| formula | space group | system | functional | remark | result |
|---|---|---|---|---|---|
| amorphous GaZnO_x (Ga/Zn = 2/1) | - | O atom (bonded to 3 Ga; to 2 Ga and 1 Zn without the defect; 2.86 Å from the defect) at an O vacancy (charge 0; the missing O was bonded to 3 Ga; nearest metals Ga at 1.4 Å, Ga at 1.9 Å, Ga at 2.7 Å, Zn at 3.2 Å and Ga at 3.5 Å) | DFT (r2SCAN) | not checked against measurements; a learned potential made the glass; with the core hole its sign may differ | initial-state O 1s binding-energy shift (relative to its element's mean in the defect-free film) -0.23 eV; initial-state O 1s binding-energy shift (relative to the same atom without the defect) -0.53 eV |
| In-Ga-Zn oxide (amorphous, 2:3:1 metal atomic ratio) | - | O atom (bonded to 1 In and 2 Ga; 3.60 Å from the defect) at interstitial H (charge +1; as a hydroxyl; nearest metals Ga at 2.4 Å, Ga at 2.5 Å, In at 2.7 Å, Ga at 2.9 Å and Ga at 3.0 Å) | HSE06 on r2SCAN geometries | such values missed their lab check; a learned potential made the glass | quadrupole coupling C_Q of ¹⁷O 4.72 MHz |
| reaction Ni(tmeda)Cl2* → Ni(CH3N(CH3)CH2CHN(CH3)CH3)Cl2* + H* on Ni(111) | - | tmeda: tetramethylethylenediamine | rev-vdW-DF2 | this method puts whole depositions too far uphill | reaction energy (each species adsorbed separately) -0.78 eV |
| AlN | - | Al-site vacancy neighboring Ge at the Al position, charge -1, spin 1/2, about Cs symmetry, nucleus: Al with 4 N at 1.89 to 1.91 Å, 2.79 Å from the atom with the most spin | hybrid DFT (HSE06) | the isotropic part lacks core polarization | isotropic ²⁷Al hyperfine coupling a 2.73 MHz; axial ²⁷Al hyperfine coupling b (A∥ = a + 2b) 0.37 MHz |
| In_Si near the a-SiO2/a-InGaZnO4 interface | - | 2.1 Å into the amorphous SiO2 from interface 2, at a site bonded to 4 O | hybrid DFT (HSE06) | one site in one model; includes a wider rearrangement of the stack; involves a charge at which the stack's own anions bond to each other; not converged with the cell's size; this method missed its lab check | effective correlation energy U (charge 0) -0.64 eV |
| β-Si3N4(0001) with surface group densities of 6.0 nm⁻² for NH2 and 6.0 nm⁻² for NH | - | etch step (*N)2(*NH)SiH + HF(g) → (*N)2(*NH)SiF + H2(g) (HF replacing H), 1.50 nm² cell | r2SCAN+rVV10 | not checked against measurements | adsorption energy before reaction (negative if bound) -0.83 eV |
| vapor-phase conversion of SiH(CH3)2(N(CH3)2) to SiH2(CH3)(N(CH3)2) through ligand exchange with SiH4 (coproduct SiH3CH3) | - | - | transition-state theory with Eckart tunneling on PBE0-D3(BJ)//ωB97X-D3(BJ) | not checked against measurements | log10 of the rate constant in cm³ molecule⁻¹ s⁻¹ (100 °C, high-pressure limit) -48.7; log10 of the rate constant in cm³ molecule⁻¹ s⁻¹ (200 °C, high-pressure limit) -41.5; log10 of the rate constant in cm³ molecule⁻¹ s⁻¹ (300 °C, high-pressure limit) -36.8; log10 of the rate constant in cm³ molecule⁻¹ s⁻¹ (400 °C, high-pressure limit) -33.4 |
| gaseous Se(OH)(OMe) | - | name: hydroxo(methoxo)selenium | binary-encounter-Bethe (BEB) theory on G0W0 levels//ωB97X-D3(BJ) | not checked against measurements | electron-impact ionization rate coefficient (Maxwellian electrons, kT = 2 eV) 3.5e-16 m³/s; electron-impact ionization rate coefficient (Maxwellian electrons, kT = 3 eV) 2.5e-15 m³/s; electron-impact ionization rate coefficient (Maxwellian electrons, kT = 5 eV) 1.5e-14 m³/s; electron-impact ionization rate coefficient (Maxwellian electrons, kT = 10 eV) 7.5e-14 m³/s |
| In-Ga-Zn oxide (amorphous, 1:4:1 metal atomic ratio) | - | Ga atom (bonded to 4 O; 3.63 Å from the defect) at an O vacancy holding one H (charge +1; as H on metal; the missing O was bonded to 1 In, 1 Ga and 2 Zn; nearest metals Zn at 1.9 Å, Zn at 1.9 Å, In at 2.2 Å, Ga at 2.5 Å and Ga at 3.6 Å) | DFT (r2SCAN) | not checked against measurements; a learned potential made the glass; without the cell's charged background, about 0.2 eV higher per unit of positive charge; with the core hole its sign may differ | initial-state Ga 1s binding-energy shift (relative to its element's mean in the defect-free film) 0.35 eV; initial-state Ga 1s binding-energy shift (relative to the same atom without the defect) 0.40 eV |
| amorphous InGaO_x (In/Ga = 1/5) | - | O atom (bonded to 3 Ga at 1.86 to 2.20 Å), defect-free, quenched sample 8 | HSE06 on r2SCAN geometries | such values missed their lab check; a learned potential made the glass | quadrupole coupling C_Q of ¹⁷O 3.39 MHz |
| TaN | P-6m2, No. 187 | Sn diffusion by exchange with a vacancy, on N's site, paired with a vacancy of N, rich limits set by the pure elements or spontaneous vacancies, ignoring other compounds | optB86b-vdW on r2SCAN geometries | the same calculation in r2SCAN missed its lab check; may not be converged with the cell's size; a structure wasn't relaxed in its final electronic state; diffusion in real samples may be far faster | activation energy of diffusion with equilibrium vacancies (Ta-rich) 6.07 eV; activation energy of diffusion with equilibrium vacancies (N-rich) 8.74 eV |
| product complex in the TiI3 + GeH3I abstraction channel of the gas-phase TiI4 + GeH3 reaction | - | doublet | PBE0-D3(BJ)//ωB97X-D3(BJ) | not checked against measurements | enthalpy at 298 K relative to the separated reactants -116.8 kJ/mol |